First-principles data

crystal & space group & system & theory & result \\
\hline
zinc-blende AlAs & F-43m & (110) surface, 12.1 Å film & PBEsol & surface formation energy 0.81 J/m^2 \\
O7 Ti2 V2(010) surface & P-1 & 15.0-Å-thick slab & PBEsol & highest spin magnetic moment among all atomic sites 1.535 μB \\